First-principles data

| compound | system | method | remark | result |
|---|---|---|---|---|
| gas-phase dissociation HNEtMe → NHEt + CH3 | parent molecule: ethylmethylamine | B2GP-PLYP-D3(BJ)//ωB97X-D3(BJ) | not checked against measurements | BDE(0 K) 3.33 eV |
| the reaction Mo((CH3)3CN)2Cl2* + Al(CH3)3* → Mo((CH3)3CN)2Cl* + Al(CH3)3Cl* on Mo(110) | - | harmonic transition-state theory on rev-vdW-DF2 | this method missed its lab check on barriers; only an estimate, as no saddle converged | log10 of the site-normalized forward rate constant in s⁻¹ at unit coverages, 200 °C 3.6; log10 of the site-normalized forward rate constant in s⁻¹ at unit coverages, 300 °C 5.2; log10 of the site-normalized forward rate constant in s⁻¹ at unit coverages, 400 °C 6.3 |
| the reaction Al(CH3)I* → Al(CH3)* + I* on Al-terminated Al3Ta(110) | - | optB88-vdW//rev-vdW-DF2 | this method puts whole depositions too far uphill | ΔE_rxn (species adsorbed separately) 0.34 eV |
| uncovered (0001) face of ruthenium | surface Ru atom (bonded to 9 Ru, and to F of the adsorbate; level with the adsorbate-free surface's top heavy atom; one of 3 alike) beside adsorbed atomic F, adsorbed at an areal density of 0.99/nm² | r2SCAN ΔSCF on r2SCAN+rVV10 geometries | its lab check passed, but had no case like this | binding energy E_b of the ruthenium 3d5/2 level with respect to the Fermi energy after calibration to one experimental line 279.73 eV; Ru 3d5/2 relative binding energy (substrate line set to zero) -0.27 eV; Ru 3d5/2 XPS shift due to initial-state effects, measured from the substrate's own peak -0.19 eV; core-hole screening contribution to the Ru 3d5/2 BE shift relative to the substrate signal -0.08 eV |